{"formula": "amorphous GeSe2", "case": "reaction Se-Se + HBr → Se-Br + H-Se of one molecule with one Se-Se bond, at the bond with the lowest transition state found", "xc": "PBE0-D3(BJ) on r2SCAN+rVV10 geometries", "remark": "barely checked against measurements; a learned potential made the glass; probably about 0.2 eV too low, to judge by coupled cluster on molecules", "barrier height from the molecule's lowest-energy configuration adjacent to the bond [eV]": 1.25}
{"formula": "gaseous Co(acac)(C4H6)⁺", "case": "quartet, cation of: (acetylacetonato)(butadiene)cobalt", "xc": "PBE0-D3(BJ)//ωB97X-D3(BJ)", "remark": "a ground state's spin is unsure", "electronic energy of the doublet relative to the quartet [eV]": 0.08}
{"formula": "Si3N4 film on the Si(111) substrate", "case": "interstitial H (charge +1; 3.3 Å into the amorphous Si3N4 from the interface; nearest its centre are H at 0.0 Å, N at 1.0 Å and H at 1.6 Å) in a stack", "xc": "PBEsol on HSE06 geometries", "remark": "atoms' shifts narrowly missed their lab check; one small model of the interface", "defect-induced N 1s core-level binding-energy shift without final-state effects, for an individual atom 3.1 Å from the defect centre [eV]": 0.61, "defect-induced Si 2p core-level binding-energy shift without final-state effects, for an individual atom 3.1 Å from the defect centre [eV]": 0.52, "defect-induced Si 2p core-level binding-energy shift without final-state effects, for an individual atom 3.3 Å from the defect centre [eV]": 0.43}
{"formula": "calcium-doped wurtzite ZnS (33.3% of cation sites)", "case": "zero stress, one Zn32Ca16S48 special quasirandom structure (SQS)", "xc": "r2SCAN+rVV10", "remark": "not checked against measurements", "clamped static relative permittivity perpendicular to the c axis": 10.09, "static dielectric tensor component ε_33 at fixed strain": 10.64, "ion-clamped dielectric constant perpendicular to c": 4.95, "ε_∞ parallel to c": 5.02}
{"formula": "β-Ga2O3", "sg": "C2/m", "case": "complex formed by a calcium-for-gallium substitution and a vacancy on the gallium sublattice (Ca_{Ga}–V_{Ga}), charge -1, spin 1/2, on the Ga site with 4 O at a mean 1.84 Å and the Ga site with 6 O at a mean 2.00 Å, about C1 symmetry, nucleus: O with 1 O at 1.30 Å and 1 Ga at 1.97 Å, 1.3 Å from the atom with the most spin", "xc": "DD-PBE0 on HSE06 geometries", "¹⁷O hyperfine coupling (A_xx + A_yy + A_zz)/3 [MHz]": -45.7, "anisotropic ¹⁷O hyperfine coupling constant b (A∥ = a + 2b) [MHz]": -82.8, "oxygen-17 quadrupole coupling constant (QCC) [MHz]": -13.8, "net unpaired spin inside the atomic Voronoi polyhedron [electrons]": 0.468}
{"formula": "a-In–Ga–Zn–O with cation ratio In:Ga:Zn = 3:1:1", "case": "O atom (bonded to 3 In and 1 Zn; 3.13 Å from the defect) at an O vacancy (charge 0; the missing O was bonded to 2 In and 1 Ga; nearest metals In at 1.4 Å, Ga at 1.8 Å, In at 2.9 Å, In at 3.3 Å and Zn at 3.5 Å)", "xc": "LAK on r2SCAN geometries", "remark": "such values missed their lab check; a learned potential made the glass; includes a lasting rearrangement of the glass", "C_Q (e²qQ/h) of ¹⁷O [MHz]": 2.23}
{"formula": "TaN", "sg": "P-62m", "case": "nickel diffusion by exchange with a vacancy, substitutional on the Ta site, paired with V_Ta", "xc": "RPBE on r2SCAN geometries", "remark": "not checked against measurements; activation energies built on it missed their lab check", "migration energy along [001] [eV]": 2.99, "upper bound on the migration barrier within the (001) plane [eV]": 3.55, "upper limit on the migration energy for diffusion in all three dimensions [eV]": 3.79, "highest saddle-point energy for solute jumps, relative to the most stable solute–vacancy pair [eV]": 0.96}
{"formula": "Mn substituting for Si at the coincidence interface of C54 TiSi2(001) with two sheets of graphene", "case": "one solute atom per 0.59 nm², matched at 1:4 surface cells, rotated by 0.1°, graphene strained by -2.8% and -3.4%, with a the shortest axis and c the longest", "xc": "rev-vdW-DF2", "remark": "the same calculation in r2SCAN missed its lab check; an idealized interface, with no sites tried inside the graphene; the fracture surfaces are metastable", "change in Griffith work of interfacial separation per solute atom (Rice-Wang, negative if embrittling), solute on the TiSi2 fracture surface [eV]": 0.21}
{"formula": "cluster of 5 Sb atoms on the bare InP(110) surface", "case": "most stable structure that is 3D or stands on the surface", "xc": "r2SCAN+rVV10", "shortest Sb-Sb internuclear distance in the cluster [Å]": 2.85, "nearest-neighbor distance to a surface P atom [Å]": 2.51, "total Bader charge of the cluster [e]": 0.39, "Σm_Hirshfeld over the cluster atoms (spin only) [μ_B]": 0.1, "energy to detach the cluster from the support with its shape held frozen (positive if bound) [eV]": 5.48}
{"formula": "the gas-phase dissociative ionization e⁻ + CrCpF → CrCp⁺ + F + 2 e⁻", "xc": "r2SCAN-D4//ωB97X-D3(BJ)", "remark": "not checked against measurements", "E_th (thermochemical, 0 K) [eV]": 12.01}
{"formula": "thermal ALD of NiSi with consecutive Ni(CH2CHCH2)2, SiHCl3 and H2 exposures on Ni/Si-terminated NiSi(010), axis setting b < a < c", "case": "doses: 10 Pa for 2 s then 100 Pa for 10 s then 100 Pa for 10 s, with 5 s purges", "xc": "a mean-field microkinetic model on rev-vdW-DF2 (worse than guessing on published processes)", "remark": "this model missed its lab check; growth from the precursor alone may be false; the precursor already loosens a ligand as it lands; the model has no sink for the precursor's carbon, so any that stays limits growth; saturation is unsure, as dense layers rebuild the surface; unlimited, CVD-like growth from an endless supply of gas, off the film's composition, with solid C favoured; the precursor alone deposits more if its residues can form a compound", "net Ni GPC at 200 °C [atoms/nm²]": 3.0, "net Si GPC at 200 °C [atoms/nm²]": 0.26}
{"formula": "Pt(MeCp)Me3 adsorbed on bare GaAs(110)", "case": "non-dissociative adsorption, θ = 0.74 nm⁻²", "xc": "r2SCAN+rVV10", "remark": "partly dissociated, with a bond stretched by over 18%", "adsorbate net charge from Bader analysis [e]": -0.11, "change in vacuum level on adsorption [eV]": -0.60}
{"formula": "a Si dangling bond (backed by three C) near the interface of SiO2 on the polar faces of 4H-SiC", "case": "0.8 Å into the 4H-SiC from interface 1, the Si face, (0001), of 4H-SiC against SiO2, total charge 0, reaction: among the atoms of Si-H + H2S, a step that breaks Si-H and S-H and forms Si-H, Si-S and O-H", "xc": "r2SCAN", "remark": "one path at one site in one model; not checked against measurements", "initial-state energy relative to the isolated neutral passivated site and gas-phase H2S [eV]": 0.72, "final-state energy E_FS measured from the neutral passivated site and gas-phase H2S at infinite separation [eV]": 1.70}
{"formula": "gaseous S(OH)(OiPr)", "case": "name: hydroxo(isopropoxo)sulfur", "xc": "binary-encounter-Bethe (BEB) theory on G0W0 levels//ωB97X-D3(BJ)", "remark": "this method missed its lab check", "peak value of the total electron ionisation cross-section Q_ion [Å²]": 15.8}
{"formula": "amorphous GaZnO_x (Ga/Zn = 1/2)", "case": "Ga atom (neighbours O at 1.80, 1.86 and 1.89 Å; H at 1.61 Å; nearest metal Zn at 2.52 Å; 1.61 Å from the defect) at an O vacancy holding one H (charge +1; as H on metal; the missing O was bonded to 2 Ga and 1 Zn; nearest metals Ga at 2.1 Å, Zn at 2.3 Å, Ga at 2.4 Å, Ga at 3.0 Å and Zn at 3.2 Å)", "xc": "HSE06 on r2SCAN geometries", "remark": "such values missed their lab check; a learned potential made the glass; includes a lasting rearrangement of the glass", "⁷¹Ga quadrupole coupling constant (C_Q) [MHz]": 20.3, "asymmetry parameter of the nuclear quadrupole interaction": 0.69}
{"formula": "hydroxylated hexagonal La2O3(0001), with 10.0 OH per nm²", "case": "band of the O-H stretch of OH bonded to two La (one mode per cell) at the reacting site after the step O-H* + HfCl4 → O-HfCl3* + HCl, 1.2 nm² cell", "xc": "PBEsol", "remark": "not checked against measurements; one of several forms of this termination; the product may have lower forms; rough, from few k-points", "IR intensity per cell summed over both in-plane directions [km/mol]": 1.9}
{"formula": "amorphous GaZnO_x (Ga/Zn = 5/1)", "case": "O atom (bonded to 2 Ga and 1 Zn; 3.99 Å from the defect) at interstitial H (charge +1; as a hydroxyl; nearest metals Ga at 2.4 Å, Zn at 2.6 Å, Ga at 2.6 Å, Zn at 3.1 Å and Ga at 3.1 Å)", "xc": "r2SCAN", "remark": "not checked against measurements; a learned potential made the glass; includes a lasting rearrangement of the glass; without the cell's charged background, about 0.2 eV higher per unit of positive charge; with the core hole its sign may differ", "initial-state O 1s core-level shift (CLS) from the mean O binding energy in the defect-free film [eV]": 0.34, "defect-induced initial-state shift in the O 1s binding energy of the same atom [eV]": 0.43}
{"formula": "amorphous GaZnO_x (Ga/Zn = 2/1)", "case": "Ga atom (bonded to 4 O; 3.57 Å from the defect) at interstitial H (charge +1; as a hydroxyl; nearest metals Ga at 2.4 Å, Ga at 2.6 Å, Zn at 2.6 Å, Ga at 2.6 Å and Zn at 3.2 Å)", "xc": "HSE06 on r2SCAN geometries", "remark": "such values missed their lab check; a learned potential made the glass", "⁷¹Ga quadrupole coupling constant (C_Q) [MHz]": -15.2}
{"formula": "C-substituted o-Hf0.5Zr0.5O2 (Pca2₁, polar) with C on 1.56% of anion sites and compensating vacancies on 1.56% of O sites", "case": "zero stress, one Hf16Zr16CO62 special quasirandom structure (SQS)", "xc": "LDA", "mean static dielectric constant at fixed strain": 24.8, "static dielectric constant for E ∥ a (long axis), clamped cell": 20.3, "ε_22^S (static)": 27.2, "low-frequency dielectric constant along [001], the polar axis, at constant strain": 26.8}
{"formula": "a-In–Ga–Zn–O with cation ratio In:Ga:Zn = 1:4:1", "case": "O atom (bonded to 1 In and 2 Ga at 1.79 to 2.19 Å), quenched sample no. 4, free of defects", "xc": "r2SCAN", "remark": "such values missed their lab check; a learned potential made the glass; the sign means little, as η is near 1", "C_Q (e²qQ/h) of ¹⁷O [MHz]": 3.75, "asymmetry parameter of the nuclear quadrupole interaction": 0.91}
{"formula": "GaN", "case": "complex formed by a manganese-for-gallium substitution and a zinc-for-gallium substitution (Mn_{Ga}–Zn_{Ga}), charge +1, spin 1, about Cs symmetry, nucleus: Mn with 4 N at 1.75 to 1.83 Å, part of the defect and with the most spin", "xc": "DD-PBE0 on HSE06 geometries", "remark": "not checked against measurements", "⁵⁵Mn quadrupole coupling constant C_Q [MHz]": 9.13}
{"formula": "NH2/NH-terminated amorphous Si3N4 (4.3 NH2/nm², 4.3 NH/nm²)", "case": "band of the antisymmetric C-H stretch of CH3 bonded to N (the highest in wavenumber of 3 such; 2 modes per cell) at the reacting site after the step N-H* + Hf(NMe2)4 → N-Hf(NMe2)3* + HNMe2, 1.2 nm² per periodic cell", "xc": "r2SCAN+rVV10", "remark": "such values missed their lab check in r2SCAN+rVV10; one small patch, and a learned potential made the glass; the product may have lower forms", "intensity-weighted harmonic frequency ΣI_iω_i/ΣI_i [cm^-1]": 3133, "anharmonic wavenumber ν̃_anh (Morse approximation) [cm^-1]": 3004, "vibrational wavenumber in the harmonic approximation with hydrogen exchanged for deuterium [cm^-1]": 2320}
{"formula": "Zr/GaS monolayer with one upper-face S monovacancy (one Zr atom, no substrate)", "xc": "r2SCAN+rVV10", "remark": "not checked against measurements; may not be converged; a trap on the path costs more to leave; from below, a trap on the path costs more to leave; leaving the opening costs more", "penetration barrier from above, relative to the landing site [eV]": 1.37, "E_a for penetration of the sheet from below, from the landing site [eV]": 0.20}
{"formula": "Ru(CO)5* + O* → Ru(CO)4* + CO2* step on the (0001) surface of Ru", "xc": "optB88-vdW//rev-vdW-DF2", "remark": "the same calculation in rev-vdW-DF2 missed its lab check; a ligand is bound by another atom than usual; the barrier may be far too high, as the path may not begin at the reactant's lowest pose; the path's real top is probably higher; only an estimate, as no saddle converged", "activation barrier with respect to the separately adsorbed reactants [eV]": 1.51}